ordered In0.25Al0.75N (space group Pm)
functional: HSE12
computed largest gap near E_F: 3.974 eV
computed electronic gap between occupied and empty levels: 3.974 eV